DFT results

tetraarsenic trisulfide (As4S3) (R3m) was studied in an optimally tuned hybrid (PBE-based, with a spin-orbit correction), where its calculated excess of the least direct gap over the band gap, by the optimally tuned hybrid equals 0.45 eV.